Calculated properties

Calculations on In4Ga3O9(AsO4) (space group R-3) with DD-RSH-CAM yield a calculated Eg (DD-RSH-CAM) of 3.67 eV.